[PBEsol] Lu3InSe6 (R-3): enthalpy of formation = -1.43 eV per atom
[r2SCAN] cotunnite-type SrH₂ (Pnma): density = 3.35 g/cm³, E_hull (compound itself excluded from the hull) = -573 meV per atom, atomisation energy per atom = 2.82 eV per atom [measured: density = 3.27 g/cm³ (distorted PbCl2 type), cohesive energy = 2.69 eV per atom]
[VASP (PBEsol with hybrid band edges)] germanium containing 10^19.4 gallium atoms per cm³ as grown in a 10^−3.5 bar hydrogen ambient at 900 °C (remark: in holes, at the solubility limit): log10 doping limit (cm⁻³) = 20.67
[r2SCAN] LiAlGeO₄ (Imma), (010) surface plane: surface energy σ = 2.32 J m-2